Simulation summary

| Formula | Symmetry | Case | Theory | Remark | Result |
|---|---|---|---|---|---|
| Cu2CdSnS3Se | Cm, monoclinic | Al substitutional on Sn (Al(Sn)), sublattice concentration 1/4 | r²SCAN | - | lattice parameter a 7.942 angstrom; length of lattice vector b 7.917 angstrom; unit-cell edge length c 6.758 angstrom; mean distance between the dopant and its 4 nearest neighbours 2.307 angstrom; per-atom volume change ΔV/V0 -1.819 % |
| Ba4GeTeI2 | P2/m | Si substituting for Ge, 1 in 4 | r²SCANh | - | theoretical widest band gap in the vicinity of the Fermi level 0.550 eV; theoretical energy gap between occupied and unoccupied states 0.550 eV |
| intermetallic Mg9In2Al | P4/mmm, tetragonal | Ca substitutional on Mg (Ca(Mg)) (site 1 of 4), sublattice concentration 1/36 | optB88-vdW | doubtful: it includes the strain energy of another functional's geometry | substitution energy E_sub -0.31 eV |
| CsTl4I5 (cesium thallium iodide) | Immm, orthorhombic | - | GGA-PBEsol | - | K0 16 GPa |
| Zr6NO | P-31c, trigonal | neutral O monovacancy (V(O)), supercell size: 32 atoms, reference: pure elements | SevenNet-0 (machine-learned potential) | - | defect formation energy 5.19 eV |
| Ir2Ni | I4/mmm | (001) surface, 21.6 Å film | GGA-PBEsol | - | surface energy per unit area 3.39 J/m² |
| In5Al2P7 (indium aluminum phosphide) | P1, triclinic | Ge substitutional on In (Ge(In)) (site 2 of 5), sublattice concentration 1/10 | r²SCAN | - | substitution energy E_sub 1.60 eV |
| intermetallic Rh3In | Pmmn, orthorhombic | - | PET-OMAD-S (machine-learned potential) | - | heat of formation -0.13 eV per atom |